Simulation summary

Hf3Fe2In (P4/mmm), (110) surface, 12.9 Å film by HSE => E_vac − EF 4.39 eV
Ti2Co2Cu (P4/mbm), (100) surface, 13.3 Å film by r2SCAN+rVV10 => E_vac − EF 3.92 eV
Ta5Pt (C2/m), (100) surface, 9.6 Å film by HSE (remark: doubtful: the cells may differ in a second way, such as a distortion that only some of them made, so their differences needn't come from the stated change) => E_vac − EF 3.99 eV
La4YIn5 (P4/mmm), (101) surface, 11.2 Å film by vdW-DF3-opt1 => E_vac − EF 3.45 eV
Pd5AuAl6 (P2/m), (001) surface, 6.5 Å film by HSEsol => E_vac − EF 4.82 eV
Hf3Fe2Cu (P4/mmm), (110) surface, 8.7 Å film by HSE => E_vac − EF 4.17 eV
LaPdBi2, (101) film, about 8 Å thick (on the ordered crystal's own axes), with Pb for the outermost Bi by LDA => E_vac − EF 4.37 eV
Nb5Ga3, (101) slab, about 11 Å thick, with W for the outermost Nb by r²SCAN => E_vac − EF 4.36 eV
MgScRhPd, (110) slab, about 11 Å thick, with Li for the outermost Mg by HISS => E_vac − EF 3.81 eV
In4GeS3 (Pmmn), (001) surface, 8.5 Å film by HSE (remark: doubtful) => E_vac − EF 4.39 eV
NbMoS3Se (Pm), isolated sheet, 2 layers by TM (remark: doubtful) => E_vac − EF 5.86 eV
NbV2 (P63/mmc), (10-10) surface, 8.7 Å film by WC => E_vac − EF 3.63 eV
Ba2NiZn (R3m), (11-20) surface, 4.3 Å film by r2SCAN+rVV10 => E_vac − EF 2.42 eV
WCrFeAl (F-43m), (110) surface, 4.1 Å film by PBEsol+SOC => E_vac − EF 4.76 eV
LaRhSb2, (100) slab, about 13 Å thick (on the ordered crystal's own axes) by GGA-PBEsol => E_vac − EF 3.69 eV
SrCu2As2, (100) slab, about 11 Å thick (on the ordered crystal's own axes), with Ni for the outermost Cu by r²SCAN => E_vac − EF 3.99 eV
Ba2Pt (R-3m), (11-20) surface, 6.8 Å film by GGA-PBEsol => E_vac − EF 2.41 eV
Sn2HgBi2 (P-1), (100) surface, 4.4 Å film by HSE => E_vac − EF 4.12 eV
NiZn13 (C2/m), (100) surface, 10.4 Å film by HSE => E_vac − EF 4.46 eV
Zr2AlSi2, (100) slab, about 8 Å thick (on the ordered crystal's own axes) by PBEsol+D3(BJ)-ATM => E_vac − EF 4.25 eV
ordered WSe1.5Te0.5, substitutional S on the Se site (S_Se) (site 1 of 3) in a sheet, 16.7% S by GGA-PBEsol (remark: doubtful) => E_vac − EF 5.09 eV
BaRh2Sn (P63/mmc), (10-10) surface, 11.8 Å film by HSE => E_vac − EF 3.09 eV
Ca5PdAg4 (P4/mmm), (101) surface, 14.1 Å film by HISS => E_vac − EF 3.18 eV
MgHfAs2 (R-3m), (10-10) surface, 6.6 Å film by rev-vdW-DF2 => E_vac − EF 4.88 eV